When the ZrIr3 (110)/tantalum (110) interface is calculated with r2SCAN+rVV10, the ideal work of separation is 6.05 J/m2, the shortest interatomic distance across the interface is 2.51 Å and the contact potential is -0.218 eV.

We ran r2SCAN+rVV10 on the titanium nitride (100)/zinc antimonate (100) interface (remark: this method failed a lab check: work of separation) and found that its ideal work of separation is 2.62 J/m2.

When the mercuric iodide (001)/Te2SO7 (010) interface is calculated with r2SCAN+rVV10, the ideal work of separation is 0.141 J/m2, the shortest interatomic distance across the interface is 3.58 Å and the dipole-induced potential shift at the interface is -0.0435 eV.

When the aluminum nitride (10-10)/indium fluoride (10-14) interface is calculated with r2SCAN+rVV10, the ideal work of separation is 2.93 J/m2, the shortest interatomic distance across the interface is 1.70 Å and the dipole-induced potential shift at the interface is -3.01 eV.

When the cesium (110)/vanadium (110) interface is calculated with r2SCAN+rVV10, the ideal work of separation is 1.00 J/m2, the shortest interatomic distance across the interface is 3.50 Å and the contact potential is -2.80 eV.

When the beryllium sulfide (110)/terbium nitride (100) interface, coincidence cell 2 is calculated with r2SCAN+rVV10, the ideal work of separation is 0.729 J/m2, the shortest interatomic distance across the interface is 1.61 Å and the dipole-induced potential shift at the interface is 2.03 eV.

We ran r2SCAN+rVV10 on Fm-3m TiN(100) on Fm-3m VN(100) and found that its ideal work of separation is 3.04 J/m2, its shortest interatomic distance across the interface is 2.03 Å and its contact potential is -0.969 eV.

We ran r2SCAN+rVV10 on Pmc21 AlInN2(100) [wurtzite (11-20)] on F-43m SiGe(110) and found that its ideal work of separation is 2.19 J/m2, its shortest interatomic distance across the interface is 1.71 Å and its dipole-induced potential shift at the interface is -0.819 eV.

When the platinum (100)/hexagonal niobium nitride (10-12) interface is calculated with r2SCAN+rVV10, the ideal work of separation is 5.67 J/m2, the shortest interatomic distance across the interface is 2.45 Å and the contact potential is 1.79 eV.

When the potassium chloride (100)/indium antimonide (110) interface is calculated with r2SCAN+rVV10, the ideal work of separation is 0.193 J/m2, the shortest interatomic distance across the interface is 2.91 Å and the dipole-induced potential shift at the interface is -1.18 eV.

When Fm-3m MgO(100) on F-43m LuNiSb(110) is calculated with r2SCAN+rVV10, the ideal work of separation is 0.943 J/m2, the shortest interatomic distance across the interface is 2.30 Å and the dipole-induced potential shift at the interface is -1.58 eV.

We ran r2SCAN+rVV10 on silver (111)/vanadium carbide (001) and found that its ideal work of separation is 1.67 J/m2, its Wad (capped at 2γ_metal) is 1.67 J/m2, its wetting angle θ is 69.4 deg and its interfacial spacing d is 2.40 Å.

We ran r2SCAN+rVV10 on titanium (0001)/strontium hafnate (001) (remark: this method failed a lab check: a work of adhesion's change between two substrates) and found that its ideal work of separation is 2.36 J/m2, its Wad (capped at 2γ_metal) is 2.36 J/m2 and its wetting angle θ is 91.1 deg.

We ran r2SCAN+rVV10 on the magnesium fluoride (110)/hexagonal cadmium sulfide (10-10) interface and found that its ideal work of separation is 0.793 J/m2, its shortest interatomic distance across the interface is 2.29 Å and its dipole-induced potential shift at the interface is 0.268 eV.

We ran r2SCAN+rVV10 on the sodium fluoride (100)/Bi12GeO20 (100) interface and found that its ideal work of separation is 0.405 J/m2, its shortest interatomic distance across the interface is 2.20 Å and its dipole-induced potential shift at the interface is -0.750 eV.

When the lead iodide (0001) [4H polytype]/lanthanum oxysulfide (0001) interface is calculated with r2SCAN+rVV10, the ideal work of separation is 0.240 J/m2, the shortest interatomic distance across the interface is 3.33 Å and the dipole-induced potential shift at the interface is 0.0617 eV.